First-principles data

Formula, Method, Remark, Valence-band offset (β-Al₀.₇₅Ga₁.₂₅O₃ minus β-Al₀.₂₅Ga₁.₇₅O₃) [eV]
β-Al0.75Ga1.25O3/β-Al0.25Ga1.75O3 on β-Ga2O3(010), a dielectric-dependent hybrid + SOC, this method failed a lab check: barrier for holes, -0.018